Calculated properties

r2SCAN+SOC run on HfCuGe2(101) slab (No. 129), 6.9 Å film finished: density of states within about 0.2 eV of the Fermi energy = 0.564 states/eV per atom
r2SCAN run on Ir6NiGa5, (001)-cut slab, about 13 Å thick ({110} on the underlying cubic axes), with In for the outermost Ga finished: density of states within about 0.2 eV of the Fermi energy = 0.366 states/eV per atom, spin polarization near EF = -9.19 %, maximum local spin moment = 1.001 μB